Computed values

bare Al(111), ordered monolayer of the thiol C6HF5S (R-SH → RS* + ½ H2, R = pentafluorophenyl), 2.9 molecules per nm², 1 per cell by rev-vdW-DF2 (remark: this kind of calculation missed its lab check; such tilts were far too large) -> tail tilt angle θ from the surface normal 46 deg
bare (110)-oriented RuAl surface, ordered monolayer of the phosphonic acid C8H19O3P (R-PO(OH)2 → RPO3H* + ½ H2, R = octyl), 3.99 molecules per nm², 1 per cell by rev-vdW-DF2 (remark: this kind of calculation missed its lab check; r2SCAN+rVV10's magnetism here may be an artefact; such tilts were far too large) -> tail tilt angle θ from the surface normal 48 deg
bare (100)-oriented ZrN surface, ordered monolayer of the thiol C4H10S (R-SH → RS* + ½ H2, R = butyl), 3.18 molecules per nm², 1 per cell by rev-vdW-DF2 (remark: this kind of calculation missed its lab check; such tilts were far too large) -> tail tilt angle θ from the surface normal 66 deg
bare tetragonal SrTiO3(001), TiO2-ended, ordered monolayer of the thiol C6H6S (R-SH → RS* + H*, R = phenyl, H* on a surface anion), 3.3 molecules per nm², 1 per cell by rev-vdW-DF2 (remark: this kind of calculation missed its lab check; such tilts were far too large) -> tail tilt angle θ from the surface normal 73 deg
bare Pt(111) surface, ordered monolayer of the phosphonic acid C10H6F17O3P (R-PO(OH)2 → RPO3* + H2, R = 1H,1H,2H,2H-perfluorodecyl), 3.75 molecules per nm², 1 per cell by rev-vdW-DF2 (remark: this kind of calculation missed its lab check; such tilts were far too large) -> tail tilt angle θ from the surface normal 31 deg
bare Rh(111), ordered monolayer of the phosphonic acid C12H11O3P (R-PO(OH)2 → RPO3H* + ½ H2, R = biphenyl-4-yl), 3.22 molecules per nm², 1 per cell by rev-vdW-DF2 (remark: this kind of calculation missed its lab check; such tilts were far too large) -> tail tilt angle θ from the surface normal 40 deg
bare Mo(110), ordered monolayer of C6H6O (R-OH → RO* + ½ H2, R = phenyl), 3.58 molecules per nm², 1 per cell by rev-vdW-DF2 (remark: this kind of calculation missed its lab check; such tilts were far too large; a ring has leant over, and binds through its carbons) -> tail tilt angle θ from the surface normal 68 deg